DFT results

compound, system, theory, remark, result
amorphous oxide with a metal composition of In:Ga:Zn = 2:1:2, hydroxyl's O at interstitial H (charge -1; with two electrons trapped on metals), HSE06 on r2SCAN geometries, such values missed their lab check; a learned potential made the glass; most sites may ionize in a larger cell; some sites aren't minima in HSE06; most sites include a lasting rearrangement of the glass; most sites are probably less stable than at charge +1, size of the quadrupole coupling C_Q of ¹⁷O (mean over the 7 sites where it's bonded to 2 In and 1 Zn) 5.02 MHz; size of the quadrupole coupling C_Q of ¹⁷O (mean over the 6 sites where it's bonded to 1 In and 2 Zn) 5.85 MHz
low-density non-crystalline InGaZnO4 (mass density 4.75 g/cm³), O atom (of those within 4 Å) whose 1s level changes most at an O vacancy (charge +2), LAK on r2SCAN geometries, such values missed their lab check; a learned potential made the glass; some sites aren't minima in HSE06; some sites include a lasting rearrangement of the glass, size of the quadrupole coupling C_Q of ¹⁷O (mean over 36 sites) 4.17 MHz; size of the quadrupole coupling C_Q of ¹⁷O (lowest of 36 sites) 1.43 MHz; size of the quadrupole coupling C_Q of ¹⁷O (highest of 36 sites) 6.34 MHz; scatter (1σ) of the size of the quadrupole coupling C_Q of ¹⁷O (over 36 sites) 1.44 MHz; size of the quadrupole coupling C_Q of ¹⁷O (mean over the 5 sites where it's bonded to 2 In and 1 Ga) 4.92 MHz
amorphous oxide with a metal composition of In:Ga:Zn = 3:2:1, O atom (of those within 4 Å) whose 1s level changes most at an O vacancy holding one H (charge -1; with two electrons trapped on metals), HSE06 on r2SCAN geometries, such values missed their lab check; a learned potential made the glass; most sites may ionize in a larger cell; some sites include a lasting rearrangement of the glass; most sites are probably less stable than at charge +1, "size of the quadrupole coupling C_Q of ¹⁷O (mean over the 4 sites where it's bonded to 3 In) 5.28 MHz; size of the quadrupole coupling C_Q of ¹⁷O (mean over the 3 sites where it's bonded to 3 In and 1 Zn) 3.06 MHz; size of the quadrupole coupling C_Q of ¹⁷O (mean over the 5 sites where it's bonded to 1 In, 1 Ga and 1 Zn) 4.97 MHz"